DFT results

| Compound | Symmetry | Theory | Result |
|---|---|---|---|
| In$_{3}$PdPt$_{2}$Y$_{3}$ | P$\bar{6}$2m | DFT-r2SCAN | resistivity rise at 300 K 0.35 % per K; resistivity at 77 K 7.6 μΩ cm; resistivity of 8nm wire along best of three axes at 300 K 26 μΩ cm; current weighted mean free path at 300 K 5.1 nm; Drude lifetime at 300 K 7.6 fs; electronic thermal conductivity by Wiedemann Franz at 300 K 18 W/(m K) |
| YPdGa | Pnma | DFT-r2SCAN | resistivity rise at 300 K 0.35 % per K; resistivity at 77 K 8.7 μΩ cm; resistivity of 8nm wire along best of three axes at 300 K 49 μΩ cm; current weighted mean free path at 300 K 4.0 nm; Drude lifetime at 300 K 7.7 fs; electronic thermal conductivity by Wiedemann Franz at 300 K 17 W/(m K) |
| CoNiSi$_{4}$ | R$\bar{3}$m | DFT-r2SCAN | resistivity rise at 300 K 0.43 % per K; resistivity at 77 K 0.50 μΩ cm; resistivity of 8nm wire along best of three axes at 300 K 20 μΩ cm; current weighted mean free path at 300 K 24 nm; Drude lifetime at 300 K 23 fs; electronic thermal conductivity by Wiedemann Franz at 300 K 110 W/(m K) |
| BaPt$_{5}$ | P6/mmm | DFT-r2SCAN | resistivity rise at 300 K 0.35 % per K; resistivity at 77 K 4.3 μΩ cm; resistivity of 8nm wire along best of three axes at 300 K 25 μΩ cm; current weighted mean free path at 300 K 7.8 nm; Drude lifetime at 300 K 12 fs; electronic thermal conductivity by Wiedemann Franz at 300 K 35 W/(m K) |
| Ge$_{4}$Li$_{15}$ | I$\bar{4}$3d | DFT-r2SCAN | resistivity rise at 300 K 0.41 % per K; resistivity at 77 K 15 μΩ cm; resistivity of 8nm wire along best of three axes at 300 K 200 μΩ cm; current weighted mean free path at 300 K 3.7 nm; Drude lifetime at 300 K 11 fs; electronic thermal conductivity by Wiedemann Franz at 300 K 4.9 W/(m K) |
| Y3AlC3 | Pmma | DFT-r2SCAN | resistivity rise at 300 K 0.42 % per K; resistivity at 77 K 3.9 μΩ cm; resistivity of 8nm wire along best of three axes at 300 K 39 μΩ cm; current weighted mean free path at 300 K 7.7 nm; Drude lifetime at 300 K 14 fs; electronic thermal conductivity by Wiedemann Franz at 300 K 22 W/(m K) |
| AlMgY | P$\bar{6}$2m | DFT-r2SCAN | resistivity rise at 300 K 0.37 % per K; resistivity at 77 K 5.2 μΩ cm; current weighted mean free path at 300 K 21 nm; Drude lifetime at 300 K 42 fs; electronic thermal conductivity by Wiedemann Franz at 300 K 21 W/(m K); plasma energy 1.8 eV |
| Hf$_{3}$N | P6$_{3}$22 | PBEsol + spin-orbit coupling | resistivity rise at 300 K 0.37 % per K; resistivity at 77 K 10 μΩ cm; resistivity of 8nm wire along best of three axes at 300 K 61 μΩ cm; current weighted mean free path at 300 K 6.8 nm; Drude lifetime at 300 K 19 fs; electronic thermal conductivity by Wiedemann Franz at 300 K 12 W/(m K) |
| NiSiTh | I4$_{1}$md | PBEsol + spin-orbit coupling | resistivity rise at 300 K 0.36 % per K; resistivity at 77 K 17 μΩ cm; resistivity of 8nm wire along best of three axes at 300 K 100 μΩ cm; current weighted mean free path at 300 K 2.0 nm; Drude lifetime at 300 K 6.3 fs; electronic thermal conductivity by Wiedemann Franz at 300 K 7.8 W/(m K) |
| HfNZr$_{3}$ | Pm$\bar{3}$m | PBEsol + spin-orbit coupling | resistivity rise at 300 K 0.36 % per K; resistivity at 77 K 4.4 μΩ cm; resistivity of 8nm wire along best of three axes at 300 K 37 μΩ cm; current weighted mean free path at 300 K 4.1 nm; Drude lifetime at 300 K 9.2 fs; electronic thermal conductivity by Wiedemann Franz at 300 K 27 W/(m K) |
| SiW | P4/nmm | DFT-r2SCAN | resistivity rise at 300 K 0.39 % per K; resistivity at 77 K 1.7 μΩ cm; resistivity of 8nm wire along best of three axes at 300 K 43 μΩ cm; current weighted mean free path at 300 K 18 nm; Drude lifetime at 300 K 28 fs; electronic thermal conductivity by Wiedemann Franz at 300 K 48 W/(m K) |
| CuNiZn$_{2}$ | P4/mmm | DFT-r2SCAN | resistivity rise at 300 K 0.36 % per K; resistivity at 77 K 0.83 μΩ cm; resistivity of 8nm wire along best of three axes at 300 K 13 μΩ cm; current weighted mean free path at 300 K 18 nm; Drude lifetime at 300 K 18 fs; electronic thermal conductivity by Wiedemann Franz at 300 K 140 W/(m K) |
| C$_{2}$Hf$_{3}$N | P$\bar{3}$m1 | PBEsol + spin-orbit coupling | resistivity rise at 300 K 0.48 % per K; resistivity at 77 K 0.89 μΩ cm; resistivity of 8nm wire along best of three axes at 300 K 26 μΩ cm; current weighted mean free path at 300 K 16 nm; Drude lifetime at 300 K 17 fs; electronic thermal conductivity by Wiedemann Franz at 300 K 73 W/(m K) |
| ErNi4As2 | P42/mnm | DFT-r2SCAN | resistivity rise at 300 K 0.36 % per K; resistivity at 77 K 5.8 μΩ cm; resistivity of 8nm wire along best of three axes at 300 K 33 μΩ cm; current weighted mean free path at 300 K 5.0 nm; Drude lifetime at 300 K 15 fs; electronic thermal conductivity by Wiedemann Franz at 300 K 19 W/(m K) |
| antiperovskite CLa$_{3}$Pb | - | PBEsol + spin-orbit coupling | resistivity rise at 300 K 0.36 % per K; resistivity at 77 K 21 μΩ cm; resistivity of 8nm wire along best of three axes at 300 K 140 μΩ cm; current weighted mean free path at 300 K 2.5 nm; Drude lifetime at 300 K 5.3 fs; electronic thermal conductivity by Wiedemann Franz at 300 K 6.2 W/(m K) |
| Cu$_{4}$Nb$_{5}$Si$_{4}$ | I4/m | DFT-r2SCAN | resistivity rise at 300 K 0.39 % per K; resistivity at 77 K 4.0 μΩ cm; resistivity of 8nm wire along best of three axes at 300 K 59 μΩ cm; current weighted mean free path at 300 K 8.3 nm; Drude lifetime at 300 K 22 fs; electronic thermal conductivity by Wiedemann Franz at 300 K 21 W/(m K) |